First-principles data

PET-OMat-S (machine-learned potential) predicts that tetragonal Be2CuAlTe4 [I-42m] (remark: without LO-TO splitting) has a highest zone-center phonon of 462 cm-1.
r2SCAN meta-GGA predicts that tetragonal ordered Zr2As0.75P0.25 [I4mm] has a density of 6.992 g/cm³, a mean distance to the nearest neighbour of 2.773 Å, a lattice constant a of 5.517 Å, a lattice constant c of 15.38 Å, a mean distance from As to its 9 nearest neighbours of 2.853 Å and a mean distance from P to its 9 nearest neighbours of 2.829 Å.
HSE06 hybrid DFT gives triclinic ZnCdGe2P3As [P1] a calculated smallest direct gap of 1.598 eV and a hole mass (harmonic mean over directions) of 0.229 m_e.
r2SCAN meta-GGA gives CuAl7 [P4/mmm] a density of 3.439 g/cm³, a mean distance to the nearest neighbour of 2.747 Å, a lattice constant a of 3.941 Å, a lattice constant c of 7.849 Å and a mean distance from the Cu site to its 12 nearest neighbours of 2.751 Å.
r2SCAN meta-GGA gives rhombohedral Hg4ZnSe2Te3 [R3m] a lattice constant a of 4.467 Å, a lattice constant c of 55.02 Å, a density of 7.381 g/cm³, a mean distance to the nearest neighbour of 2.715 Å, a shortest distance from Hg to its first shell of neighbours of 2.654 Å and a longest distance from Hg to its first shell of neighbours of 2.807 Å.
MVS predicts that triclinic Si4S7O [P1] has a calculated band gap of 3.24 eV.
r2SCAN meta-GGA gives tetragonal PdGeSi [I4mm] a density of 7.270 g/cm³, a mean distance to the nearest neighbour of 2.650 Å, a lattice constant a of 2.880 Å, a lattice constant c of 11.40 Å and a mean distance from the Pd site to its 14 nearest neighbours of 2.922 Å.
PET-OMat-S (machine-learned potential) gives orthorhombic La2Zn4AlGa3 [C222] (remark: without LO-TO splitting) a highest zone-center phonon of 251 cm-1.